Simulation summary

- tetragonal BMg3N3 (P4/mmm), (100) in-plane biaxial strain of -0.75%: evGW@r2SCAN computed bandgap energy 1.95 eV
- monoclinic Ca2O6RhZn (C2/m), pressurized to 2.5 GPa: LDA computed bandgap energy 0.00 eV
- tetragonal Pd6ScTi (P4/mmm), (001) in-plane biaxial strain of +2%: TPSS computed bandgap energy 0.00 eV
- orthorhombic Pt3Rh (Pmmn): GGA-PBEsol computed bandgap energy 0.00 eV
- trigonal Cs2O3S (P-3m1): HSEsol computed bandgap energy 5.59 eV
- HfZr (P-6m2): GGA-PBEsol computed bandgap energy 0.00 eV
- orthorhombic NbO4V (Pmc21): r2SCAN-L computed bandgap energy 0.30 eV
- tetragonal CaMnO2 (P4/mmm): TPSS (remark: not the ground state) computed bandgap energy 0.00 eV